rhombohedral RbHoO2(0001)/hexagonal BN(0001) stack by r2SCAN+rVV10 with HSE06 band edges (remark: 4f levels left out) -> valence band offset of RbHoO2 with respect to BN 4.51 eV, conduction band offset of RbHoO2 with respect to BN 4.05 eV
β-SiB3(010)/tetragonal CuInS2(101) stack by r2SCAN+rVV10 with HSE06 band edges -> valence band offset of SiB3 with respect to CuInS2 -0.359 eV, conduction band offset of SiB3 with respect to CuInS2 0.642 eV
R-3c IrF3(01-12) on Pnma Ca2Ge(001) by r2SCAN+rVV10 with HSE06 band edges -> valence band offset of IrF3 with respect to Ca2Ge -0.916 eV, conduction band offset of IrF3 with respect to Ca2Ge 1.62 eV
cubic Cs2SnCl6(111)/hexagonal MoTe2(0001) stack by r2SCAN+rVV10 with HSE06 band edges -> valence band offset of Cs2SnCl6 with respect to MoTe2 -2.71 eV, conduction band offset of Cs2SnCl6 with respect to MoTe2 -0.00212 eV